freestanding (001)-oriented HfO2 thin film 6 cation layers thick, cut from the ferroelectric orthorhombic Pca2_1 phase, polar axis c, 1×2 cell, with 2 × (OH⁻ added on the positive face and H⁺ added on the negative face), doped with 2 Sm for Hf and 1 O vacancy per 52 Å² cell, dopants in the outermost cation layer at the polarization's positive face by r2SCAN on r2SCAN+rVV10 geometries (remark: not checked against measurements; includes a lasting rearrangement of the host) → solution energy (taking up bixbyite Sm2O3 and giving off monoclinic HfO2) -0.533 eV per Sm